compound, space group, case, theory, result, measured
Hg₂Zn₂Se₃Te, No. 5, -, DFT-PBEsol, energy of formation -0.38 eV per atom, -
Lu₂SSe₂, No. 12, Immm-ordered, DFT-HSE06, lattice constant a 6.806 Å; lattice constant b 12.12 Å; lattice constant c 3.896 Å; density 6.808 g/cm³; mean distance to the nearest neighbour 2.743 Å, -
EuCd₂, No. 74, -, MACE-MPA-0 (machine-learned potential), volume 28.4 Å³ per atom, -
SiO₂, No. 141, uniaxial strain ε = -1% along [100], DFT-r2SCAN, lattice constant c 42.14 Å; density 1.675 g/cm³; mean distance to the nearest neighbour 1.609 Å; shortest distance from O to its first shell of neighbours 1.598 Å; longest distance from O to its first shell of neighbours 1.623 Å; mean transverse strain 0.295 %, "unstrained SiO2 (amorphous, fused quartz glass): density = 2.2 g/cm³ (293 K)"